DFT (r2SCAN) gives Ra2SrOsO6 in I4/m a cell volume per atom of 16.2 Å3/atom. DFT (r2SCAN) predicts that SrZr2Pt2 in I4/mmm has a cell volume per atom of 23.8 Å3/atom. DFT (r2SCAN) predicts that Sr2TbCu2GaO7 in Ima2 has a cell volume per atom of 12.9 Å3/atom. DFT (r2SCAN) gives BaCaIn2Sn2 in P-3m1 a cell volume per atom of 32.4 Å3/atom.